{"compound": "niobium trialuminide", "space_group": "I4/mmm", "system": "D0_22 structure, 0.2 at.% excess Al", "method": "PBEsol + dilute-defect thermodynamics", "remark": "the same calculation in r2SCAN missed its lab check on diffusion in compounds; a lower path may exist", "effective diffusion activation energy parallel to c at 300 °C, divacancy mechanism, including formation and migration terms [eV]": 5.73}
{"compound": "AlZr", "space_group": "Cmcm", "system": "off-stoichiometric, +0.2 at.% Al", "method": "PBEsol + dilute-defect thermodynamics", "remark": "the same calculation in r2SCAN missed its lab check on diffusion in compounds; a lower path may exist", "effective diffusion activation energy parallel to a at 300 °C, divacancy mechanism, including formation and migration terms [eV]": 5.30}
{"compound": "titanium disilicide", "space_group": "Fddd", "system": "Ti-rich by 0.2 at.%, a < b < c", "method": "RPBE + dilute-defect thermodynamics", "remark": "the same calculation in r2SCAN missed its lab check on diffusion in compounds; a lower path may exist", "effective diffusion activation energy parallel to a at 300 °C, divacancy mechanism, including formation and migration terms [eV]": 6.38}
{"compound": "Al3Zr", "space_group": "Pm-3m", "system": "0.2 at.% excess Zr", "method": "PBEsol + dilute-defect thermodynamics", "remark": "the same calculation in r2SCAN missed its lab check on diffusion in compounds; a lower path may exist", "effective diffusion activation energy at 300 °C, divacancy mechanism, including formation and migration terms [eV]": 4.24}
{"compound": "NiAl", "space_group": "Pm-3m", "system": "0.2 at.% excess Ni", "method": "RPBE + dilute-defect thermodynamics", "remark": "the same calculation in r2SCAN missed its lab check on diffusion in compounds; a lower path may exist", "effective diffusion activation energy at 300 °C, divacancy mechanism, including formation and migration terms [eV]": 2.94, "E_a = E_f + E_m for diffusion by the Al interstitial mechanism at 300 °C, effective value [eV]": 5.63}
{"compound": "purple gold", "space_group": "Fm-3m", "system": "off-stoichiometric, +0.2 at.% Au", "method": "r2SCAN + dilute-defect thermodynamics", "remark": "this method missed its lab check on diffusion in compounds; a lower path may exist", "effective diffusion activation energy at 300 °C, divacancy mechanism, including formation and migration terms [eV]": 5.15}
{"compound": "AlZr3", "space_group": "Pm-3m", "system": "off-stoichiometric, +0.2 at.% Al", "method": "r2SCAN + dilute-defect thermodynamics", "remark": "this method missed its lab check on diffusion in compounds; a lower path may exist", "effective diffusion activation energy at 300 °C, divacancy mechanism, including formation and migration terms [eV]": 6.63}